First-principles data

An Al atom (bonded to H and 2 C) of intact adsorbed AlHMe2 on clean Ir(111) (at a coverage of 0.98/nm²) was studied in r2SCAN on r2SCAN+rVV10 geometries (remark: at best metastable, as a reacted form is lower), where its ground-state q_Bader(Al) equals 2.21 e.

An O atom (bonded to 3 In and 1 Zn; 3.84 Å from the defect) at an O vacancy holding one H (charge +1; as H on metal; the missing O was bonded to 3 In; nearest metals In at 2.1 Å, In at 2.2 Å, In at 2.9 Å, In at 3.7 Å and In at 3.7 Å) in amorphous multicomponent oxide with In, Ga and Zn cations in a mole ratio of 4:1:1 was studied in LAK on r2SCAN geometries (remark: such values missed their lab check; a learned potential made the glass), where its ¹⁷O C_Q equals -1.22 MHz.

the reactant complex (RC) of the protolysis PtCl2(CO)2(g) + H2O2(g) → Pt(OOH)Cl(CO)2(g) + HCl(g) (S = 0) was studied in ωB97X-D3(BJ), where its S − S(separated reactants) at 298 K and 1 bar equals -131.0 J/(mol K) and its net Hirshfeld charge on the first reactant moiety equals 0.05 e.

Within r2SCAN+rVV10, rock-salt CaO with 1 Sr for Ca in 16 formula units (stress-free) (remark: not checked against measurements) is found to have a ΔE_mix vs. 0.937 CaO + 0.063 SrO, both rock salt of 17.9 meV per formula unit.

An O atom (neighbours Ga at 1.82 Å (which has 4 O), Ga at 1.86 Å (5 O), Ga at 2.10 Å (5 O); 2.21 Å from the defect) at an O vacancy (charge +2; the missing O was bonded to 3 Ga; nearest metals Ga at 2.0 Å, Ga at 2.0 Å, Ga at 2.3 Å, Ga at 2.8 Å and Ga at 3.0 Å) in amorphous InGaO_x (In/Ga = 1/5) was studied in r2SCAN ΔSCF (remark: not checked against measurements; a learned potential made the glass; without the cell's charged background, about 0.2 eV higher per unit of positive charge), where its XPS chemical shift ΔEb of the O 1s level relative to its mean in the defect-free film equals 0.47 eV.

Within r2SCAN+rVV10, the ligand transfer F* + CCl4 → Cl* + CFCl3, which hands Cl to a top Si atom (originally bonded to 3 O and 1 F) on amorphous SiO2 with 4.1 F/nm² (1.45 nm² surface cell) (remark: one patch of a glass that a learned potential made; the saddle covers only part of the step; the saddle may be that of another motion; the surface is metastable, as it has a lower form) is found to have a r(Cl-Si) at the TS, bond formed of 2.11 angstrom, a r(C-F) at the TS, bond formed of 3.15 angstrom, a r(C-Cl) at the TS, bond broken of 3.47 angstrom, a r(F-Si) at the TS, bond broken of 1.71 angstrom and a lower bound on the barrier's imaginary frequency along the reaction coordinate at the transition state of 63 cm^-1.

a free-standing (001) slab of polar orthorhombic (Pca21) Hf0.5Zr0.5O2 with 6 cation layers (polar axis c, Hf and Zr in alternating planes, 1×2 cell, with 2 OH⁻ on the positive face and 2 H⁺ on the negative face, doped with 2 Lu for Hf and 1 O vacancy per 53 Å² cell, dopants in the middle layers) was studied in r2SCAN+rVV10 (remark: not checked against measurements), where its average ECN of Lu equals 5.8, its average Lu–ligand distance in the first coordination shell equals 2.192 angstrom, its average Bader charge on the lutetium atoms equals 2.12 e, its minimum Lu–Lu separation equals 3.40 angstrom, its min. V_O–Lu spacing equals 1.98 angstrom and its mean change of the bond vectors well away from the dopants equals 0.14 angstrom.

Within r2SCAN+rVV10, the reaction N-AlCl2* + NH2 → N-AlCl(NH2)* + Cl (ligand's substitution by a radical; following N-H* + AlCl3 → N-AlCl2* + HCl; the grafted Al is bonded to one N and two NH2 of the surface) on NH2/H-terminated AlN(10-10) (one NH2 per surface Al, one H per surface N) (0.93 nm² supercell) (remark: not checked against measurements; a barrierless path may exist) is found to have a reaction barrier with respect to the adsorbed initial state of 0.49 eV, a transition-state energy relative to the separated reactants of 0.23 eV, an Ea,rev (from adsorbed products) of 0.86 eV and an overall barrier height including desorption, max(Ej − Ei) over all states i and later states j of 1.46 eV.

An N atom (in C8H24N4Ta; bonded to 2 C and Ta; N-C 1.45 Å, N-Ta 2.00 Å; one of 2 alike) of reacted Ta(NMe2)5 (split into C8H24FN4Ta (with F from the slab, with no bond to the surface) and C2H6N (on Si)) on F/Si(100)-(2×1) (1 ML, one F per dimer atom) (at a coverage of 0.85/nm²) was studied in r2SCAN on r2SCAN+rVV10 geometries (remark: other products may be lower), where its ground-state q_Bader(N) equals -1.26 e, its Q_Bader of N (final state, incl. core-hole charge) equals -1.19 e, its extra electrons in the adsorbate's Bader volumes with the core hole relative to the ground state (overestimate of charge transfer) equals 0.13 and its range (max − min) of N 1s shifts over like atoms in the initial-state approximation equals 0.17 eV.

Within rev-vdW-DF2, the reaction Ni(CH2CHCH2)2* → Ni(CH2CHCH2)(CH2CHCH)* + H* on Si-terminated NiSi2(111) precovered with 15.6 Ni per nm² (1.15 nm² cell) (remark: this method missed its lab check on clean surfaces' barriers; the barrier may be too low, as DFT didn't follow the whole path) is found to have an ETS relative to the gas-phase reactant of -1.91 eV.

Within r2SCAN+rVV10//rev-vdW-DF2, the reaction Ti(C6H6)* → Ti(cyclo[CCHCHCHCHCH])* + H* on Si/Ti-terminated Ti5Si3(0001) (remark: this method puts whole depositions too far uphill; run without spin, with rev-vdW-DF2's change with spin added; the program warned about an electronic state) is found to have a reaction energy at infinite separation of the adsorbed species of -0.77 eV.

An In atom (neighbours O at 2.09, 2.11, 2.20, 2.20 and 2.27 Å; nearest metal Ga at 2.97 Å; 6.0 Å from the defect) at an O vacancy holding one H (charge 0; as H on metal; the missing O was bonded to 2 In, 1 Ga and 1 Zn; nearest metals In at 2.1 Å, Zn at 2.2 Å, In at 2.3 Å, Ga at 3.2 Å and Ga at 3.4 Å) in amorphous InGaZnO4 (cooled at 270 K/ps) was studied in r2SCAN (remark: a learned potential made the glass; it may ionize in a larger cell; this form is never the stable one in HSE06), where its local s spin magnetization inside the PAW sphere equals 0.006 electrons, its α minus β p-electron population in the atom's PAW sphere equals 0.001 electrons and its d spin density integrated over the atom's PAW sphere equals 0.000 electrons.

gaseous Ti(OtBu) (name: (tert-butoxo)titanium) was studied in binary-encounter-Bethe (BEB) theory on G0W0 levels//ωB97X-D3(BJ) (remark: not checked against measurements; a ground state's spin is unsure), where its total electron-impact ionization cross section at 8 eV equals 0.931 Å², its total electron-impact ionization cross section at 10 eV equals 1.88 Å², its total electron-impact ionization cross section at 12 eV equals 2.85 Å², its total electron-impact ionization cross section at 15 eV equals 4.78 Å², its total electron-impact ionization cross section at 20 eV equals 8.65 Å² and its total electron-impact ionization cross section at 30 eV equals 13.9 Å².

Co incorporated on the La sublattice (CoLa) in hexagonal lanthanum sesquioxide (space group P-3m1) (total spin moment of 3 μB in the -1 charge state and 2 μB in the -2 charge state, with a metastable structure in the -1 charge state) was studied in DD-r2SCAN (remark: it has rearranged away from the named sites; a real capture probably passes through an excited state; the carrier changes its orbital on the way; one vibration describes it poorly; from an extrapolated curve; such barriers missed their lab check, and real ones can be far lower), where its height of the crossing point above the initial-state minimum in the configuration coordinate diagram, electron capture at q = -1 equals 0.04 eV and its electron capture barrier from Marcus theory (initial charge state -1) equals 0.03 eV.

the aqueous conversion of [Pb(C2H3O2)2(H2O)] (roughly square pyramidal, singlet, ligand bound by 4 carboxyl O) to [Pb(C2H3O2)2] (pyramidal, with the ion at the apex, singlet, ligand bound by 4 carboxyl O) (balanced by liquid water; ligand, in any protonation state: acetate) was studied in PBE0-D3(BJ)/SMD//B3LYP-D4 with no outer waters (remark: not checked against measurements), where its standard Gibbs energy change at 25 °C equals 0.3 kJ/mol.

an excess Pt atom in non-crystalline Ru70Ta30 (relaxed from the largest voids, site-averaged) was studied in r2SCAN (remark: this method missed its lab check; a learned potential made the glass; single hops understate the barrier to diffusion), where its smallest single-jump activation barrier equals 1.92 eV.

Within LDA, a 0°-aligned MgCl2-on-PtSe2 heterobilayer with AbC-BcA stacking order (stacking sequence read from the bottom up, capital letters denote anions, lattice-matched by strain) (remark: not checked against measurements) is found to have an E_rel (reference: AbC AbC stacking) of -3.95 meV per unit cell, an interlayer separation measured between the facing planes of atoms of 3.044 angstrom, a dipole potential step (upper vacuum relative to lower vacuum) of 163.0 mV, an interlayer shear mode of rigid layers of 18.2 cm^-1 and a LB mode frequency (rigid-layer approximation) of 35.3 cm^-1.

A Ga atom (bonded to 4 O; 3.34 Å from the defect) at an O vacancy (charge +2; the missing O was bonded to 2 Ga and 1 Zn; nearest metals Ga at 2.0 Å, Ga at 2.1 Å, Zn at 2.5 Å, Ga at 3.3 Å and Ga at 3.4 Å) in amorphous GaZnO_x (Ga/Zn = 1/1) was studied in r2SCAN (remark: not checked against measurements; a learned potential made the glass; without the cell's charged background, about 0.2 eV higher per unit of positive charge; with the core hole its sign may differ), where its initial-state Ga 1s binding energy relative to the average for gallium in the defect-free film equals 0.12 eV and its change in the atom's initial-state Ga 1s binding energy on introducing the defect equals 0.12 eV.

Within LAK on r2SCAN geometries, an O atom (bonded to 1 In and 2 Ga; 3.26 Å from the defect) at an O vacancy (charge +2; the missing O was bonded to 3 Ga; nearest metals Ga at 2.0 Å, Ga at 2.2 Å, Ga at 2.3 Å, Ga at 3.2 Å and In at 3.5 Å) in amorphous InGaO_x (In/Ga = 1/1) (remark: such values missed their lab check; a learned potential made the glass) is found to have a ¹⁷O C_Q of 5.04 MHz.

Within r2SCAN+rVV10, the reaction O-H* + ZnEt2 → O-ZnEt* + C2H6 (first ligand exchange) on 4H-SiC(0001) with every top-layer Si capped by one OH (0.98 nm² supercell) (remark: on the hexagonally stacked one of this polytype's two terraces) is found to have a post-reaction HOMO level of the slab relative to E_vac (any gaseous by-product removed) of -6.01 eV, a lowest unoccupied eigenvalue of the final-state slab (E_vac = 0, any gas-phase product removed) of -3.24 eV and an outward dipole moment change Δμ per cell after the reaction step, relative to the surface before it, excluding any gas-phase product of -0.11 e Å.

Vanadium (V, which isn't a vacancy) on Zr's site in monoclinic ZrO2 (space group P21/c) (charge 0, spin 1/2, about C1 symmetry, nucleus: O with 1 V at 1.87 Å and 2 Zr at 2.09 to 2.18 Å, 1.87 Å from the atom with the most spin) was studied in DD-PBE0 on HSE06 geometries, where its ¹⁷O Fermi contact term equals 4.11 MHz, its ¹⁷O dipolar hyperfine coupling T (A∥ = a_iso + 2T) equals -6.34 MHz, its electric quadrupole interaction constant eQV_zz/h of O-17 equals -2.36 MHz and its site spin magnetisation (Voronoi-cell integration) equals 0.015 electrons.

Within r2SCAN, indium monophosphide (space group P63mc) (wurtzite, (10-10)[-12-10] shear, all other stress components relaxed) is found to have a frequency of the softest non-translational phonon mode in a small supercell under 24.5% shear strain (negative values denote imaginary modes) of 1.16 THz.

OH on Mo(321) precovered with 1.2 ethylbenzene molecules per nm² (1.67 nm² cell, PhEt: ethylbenzene) was studied in rev-vdW-DF2 (remark: this method missed its lab check on clean surfaces), where its formation energy with H2O(g) and H2(g) as reference states equals -1.78 eV.

Within G0W0@ωB97X-D3(BJ)//ωB97X-D3(BJ), gaseous GaH3(PMe3) (name: trihydrido(trimethylphosphine)gallium) is found to have an EB of occupied level 1 (numbered from the HOMO, degenerate levels grouped) of 9.8 eV.

Within ωB97M-V/C-PCM//B3LYP-D4, the aqueous cleavage of the Si-Si bond of SiH2-Si on an edge of a ten-atom cage cut from silicon and capped with H, as on a (100) face (a cluster model of silicon) by NH2O⁻ (3 further explicit waters, etchant at 1 mol/L, associative path) (remark: this method missed its lab check) is found to have a maximum Gibbs energy rise from the reactants or any minimum to a later transition state at 25 °C of 48.1 kJ/mol and a log₁₀(k_TST/s⁻¹) per bond (25 °C, [etchant] = 1 M) of 4.4.

hydrogen loss from adsorbed CH3CHCH2N(CH3)CH3 (CH3CHCH2N(CH3)CH3* → CH3CHCHN(CH3)CH3* + H*) on the Ni/Si-terminated NiSi(010) slab with bulk axes b < a < c was studied in harmonic transition-state theory on RPBE//rev-vdW-DF2 (remark: a much lower path may exist), where its log10 of the forward rate constant in s⁻¹ at 200 °C equals 5.9, its log10 of the forward rate constant in s⁻¹ at 300 °C equals 7.4, its log10 of the forward rate constant in s⁻¹ at 400 °C equals 8.5 and its log₁₀(k_−1/s⁻¹), reverse step, per site with θ = 1 for each reacting adsorbate, T = 300 °C equals 8.7.

An O atom (bonded to 1 Zn at 1.99 Å and 2 Hf at 1.99 to 2.14 Å; at the interface) in a stack of a-HfO2/a-InGa3Zn2O8 stack was studied in r2SCAN ΔSCF on HSE06 geometries (remark: atoms' shifts narrowly missed their lab check; one small model of the interface), where its core-level O 1s binding-energy shift (relative to the mean line inside the atom's own layer) equals -0.82 eV.

Within PBE0-D3(BJ)//ωB97X-D3(BJ), dissociative electron attachment to gas-phase Sc(OAc)3 producing Sc(OAc)2⁻ and OAc (remark: not checked against measurements) is found to have a thermodynamic threshold energy at 0 K of 5.52 eV.

Within HSE06 on r2SCAN geometries, an O atom (bonded to 1 In, 1 Ga and 1 Zn at 1.84 to 2.12 Å) in amorphous multicomponent oxide with In, Ga and Zn cations in a mole ratio of 2:3:1 (pristine structure from quench run 8) (remark: such values missed their lab check; a learned potential made the glass) is found to have a ¹⁷O C_Q of 4.59 MHz.

cubic BN (F-43m) doped with O on 1.56% of the N sites (1.3×10²¹ cm⁻³) (non-SOC calculation, ordered array of neutral impurities, host at its undoped r2SCAN lattice constants) was studied in TASK on r2SCAN geometries (remark: not checked against measurements), where its rms electron–defect scattering matrix element of the dopant multiplied by supercell volume Ω, for q = 1.74 Å⁻¹ at 0.00 eV from the conduction band edge equals 110 eV Å³.

the reaction of Mo(CH2CHCH2)4 with HCl to form Mo(CH2CHCH2)3Cl and CH3CHCH2 in the gas phase was studied in ωB97M-V//ωB97X-D3(BJ) (remark: this method missed its lab check on activation energies), where its enthalpy change at 298 K from the separated reactants to the singlet activated complex of step 2 of 2 equals 60.2 kJ/mol.

One impact of a neutral 35 eV Ar atom on bare MgO(100) slab (incident along the normal, aimed at a point 0.1 Å from the highest Mg atom, on a line that passes 0.10 Å from Mg at the top and 0.09 Å from O 2.1 Å below the top, slab at 0 K, depths below the host's highest atom, negative above it) was studied in r2SCAN molecular dynamics (remark: one trajectory, not a mean), where its projectile depth at 1 fs equals -4.02 angstrom, its projectile depth at 6 fs equals -3.37 angstrom, its projectile depth at 11 fs equals -2.72 angstrom, its projectile depth at 16 fs equals -2.07 angstrom, its projectile depth at 21.3 fs equals -1.43 angstrom and its projectile depth at 23.7 fs equals -1.20 angstrom.